Calculated properties

magnesium scandium selenide (I4̄2m) by r2SCAN → ΔE_f -1.60 eV/atom
NbMoSi₄C₆ (P3m1) by r2SCAN → ΔE_f -0.01 eV/atom